Calculated properties

We ran r2SCAN+rVV10 on SnCd3Hg3TlAs3Se12 in R3, no. 146 (temperature: 300) and found that its fractional four-phonon contribution to the inverse lifetime of heat-carrying phonons at 300 K from Boltzmann transport theory at the r2SCAN level is 24.8 % and its Λ_50 at 300 K (phonon BTE, r2SCAN) is 3.8 nm. When AlOs4TaTiSi in P4/mmm, no. 123 (temperature: 300) is calculated with r²SCAN, the fractional four-phonon contribution to the inverse lifetime of heat-carrying phonons at 300 K from Boltzmann transport theory at the r2SCAN level is 4.2 % and the Λ_50 at 300 K (phonon BTE, r2SCAN) is 44.1 nm. We ran r²SCAN on V2SiSe4 in Pnma, no. 62 (temperature: 300) and found that its fractional four-phonon contribution to the inverse lifetime of heat-carrying phonons at 300 K from Boltzmann transport theory at the r2SCAN level is 4.0 % and its Λ_50 at 300 K (phonon BTE, r2SCAN) is 74.6 nm. When TiOSe in I4/m, no. 87 (temperature: 300) is calculated with r2SCAN+rVV10, the fractional four-phonon contribution to the inverse lifetime of heat-carrying phonons at 300 K from Boltzmann transport theory at the r2SCAN level is 12.0 % and the Λ_50 at 300 K (phonon BTE, r2SCAN) is 19.5 nm. When beryllium cobalt sulfide (Be3CoS4) in P-43m, no. 215 (temperature: 300) is calculated with r²SCAN, the fractional four-phonon contribution to the inverse lifetime of heat-carrying phonons at 300 K from Boltzmann transport theory at the r2SCAN level is 5.4 % and the Λ_50 at 300 K (phonon BTE, r2SCAN) is 193.3 nm. We ran r²SCAN on molybdenum carbide (MoC) in I4_1md, no. 109 (temperature: 300) and found that its fractional four-phonon contribution to the inverse lifetime of heat-carrying phonons at 300 K from Boltzmann transport theory at the r2SCAN level is 1.0 %, its Λ_50 at 300 K (phonon BTE, r2SCAN) is 244.8 nm and its κ_L(isotopically pure)/κ_L(natural) − 1 (r2SCAN, 300 K) is 81.2 %. When terbium iron oxide (Tb4Fe2O9) in P2_1/c, no. 14 (temperature: 300) is calculated with r²SCAN, the fractional four-phonon contribution to the inverse lifetime of heat-carrying phonons at 300 K from Boltzmann transport theory at the r2SCAN level is 11.0 % and the Λ_50 at 300 K (phonon BTE, r2SCAN) is 34.6 nm. When radium gallium nitride (Ra3GaN3) in P6_3/m, no. 176 (temperature: 300) is calculated with r²SCAN, the fractional four-phonon contribution to the inverse lifetime of heat-carrying phonons at 300 K from Boltzmann transport theory at the r2SCAN level is 10.1 % and the Λ_50 at 300 K (phonon BTE, r2SCAN) is 20.5 nm. When FeAlN2 in P-4m2 (temperature: 300) is calculated with r²SCAN, the fractional four-phonon contribution to the inverse lifetime of heat-carrying phonons at 300 K from Boltzmann transport theory at the r2SCAN level is 3.4 % and the Λ_50 at 300 K (phonon BTE, r2SCAN) is 383.6 nm. We ran r²SCAN on Ge3N4 in I-43d (temperature: 300) and found that its fractional four-phonon contribution to the inverse lifetime of heat-carrying phonons at 300 K from Boltzmann transport theory at the r2SCAN level is 3.2 %. When copper platinum oxide (CuPt3O4) in Pmna, no. 53 (temperature: 300) is calculated with r2SCAN+rVV10, the fractional four-phonon contribution to the inverse lifetime of heat-carrying phonons at 300 K from Boltzmann transport theory at the r2SCAN level is 10.3 % and the Λ_50 at 300 K (phonon BTE, r2SCAN) is 207.4 nm. When tantalum vanadium tungsten selenide (Ta2VWSe6) in P6_322, no. 182 (temperature: 300) is calculated with r²SCAN, the fractional four-phonon contribution to the inverse lifetime of heat-carrying phonons at 300 K from Boltzmann transport theory at the r2SCAN level is 2.4 % and the Λ_50 at 300 K (phonon BTE, r2SCAN) is 76.3 nm. We ran r2SCAN+rVV10 on InC3Te in P-6m2, no. 187 (temperature: 300) and found that its fractional four-phonon contribution to the inverse lifetime of heat-carrying phonons at 300 K from Boltzmann transport theory at the r2SCAN level is 5.0 % and its Λ_50 at 300 K (phonon BTE, r2SCAN) is 158.3 nm. We ran r²SCAN on SrTeO3 in C2/m, no. 12 (temperature: 300) and found that its fractional four-phonon contribution to the inverse lifetime of heat-carrying phonons at 300 K from Boltzmann transport theory at the r2SCAN level is 16.1 % and its Λ_50 at 300 K (phonon BTE, r2SCAN) is 24.7 nm. When Zn4B6O13 in I-43m, no. 217 (temperature: 300) is calculated with r²SCAN, the fractional four-phonon contribution to the inverse lifetime of heat-carrying phonons at 300 K from Boltzmann transport theory at the r2SCAN level is 3.7 %. When CuSi2O5 in Pnnm, no. 58 (temperature: 300) is calculated with r²SCAN, the fractional four-phonon contribution to the inverse lifetime of heat-carrying phonons at 300 K from Boltzmann transport theory at the r2SCAN level is 21.2 % and the Λ_50 at 300 K (phonon BTE, r2SCAN) is 9.1 nm.